| Crystal | Case | Method | Remark | Result |
|---|---|---|---|---|
| surface reaction CH₃CH(CH₃)OH(ads) → CH₃C(CH₃)OH(ads) + H(ads) on Cp-covered Rh(111) (1.9 Cp nm⁻²) | 1.57 nm² cell | harmonic transition-state theory on RPBE//rev-vdW-DF2 | may be too fast, as any rise to the separated fragments isn't counted; the reactant is unbound in this method, so this means little | 200 °C forward rate constant, log10(k/s⁻¹) 3.7; 300 °C forward rate constant, log10(k/s⁻¹) 5.3; 400 °C forward rate constant, log10(k/s⁻¹) 6.5 |
| elementary step RuCl₄* → RuCl₃* + Cl* on Zn-covered Ru(0001) with 15.7 preadsorbed Zn atoms per nm² | 1.02 nm² cell | harmonic transition-state theory on r2SCAN+rVV10//rev-vdW-DF2 | the same calculation in rev-vdW-DF2 missed its lab check on clean surfaces' barriers; may be too fast, as any rise to the separated fragments isn't counted; may be bound too weakly, as this method favours another spin | 200 °C forward rate constant, log10(k/s⁻¹) 9.4; 300 °C forward rate constant, log10(k/s⁻¹) 10.2; 400 °C forward rate constant, log10(k/s⁻¹) 10.7; log10 of the reactive sticking probability at 300 °C 0.0 |